At the AM05 level, LiBa2AgP2 (P-6m2, no. 187) shows a lowest optical phonon at the zone centre (negative if imaginary) of 66.16 cm⁻¹. According to PET-OMAD-S (machine-learned potential), TaMoN2 (Pmma, no. 51) has a lowest optical phonon at the zone centre (negative if imaginary) of 142.1 cm⁻¹. According to PET-OMat-S (machine-learned potential), UNiP2 (P4/nmm) has a lowest optical phonon at the zone centre (negative if imaginary) of 79.92 cm⁻¹. At the PET-MAD-S 1.6 (machine-learned potential) level, ordered In0.6Al0.4Sb0.6P0.4 (C2/m, no. 12) shows a lowest optical phonon at the zone centre (negative if imaginary) of 43.27 cm⁻¹.